Within PBEsol, tetragonal BaMgCuAs₂(1 0 0) (space group I4̄m2) (slab thickness = 8.4 Å) is found to have a work function of 3.50 eV.

Zn substituting for Cu (ZnCu) in monoclinic RbK₃Cu₂As₂ (space group Pm) (1 in every 8 substituted) was studied in PBEsol (remark: doubtful), where its net spin moment of the cell equals 0.249 μB and its largest spin moment on one atom equals 0.015 μB.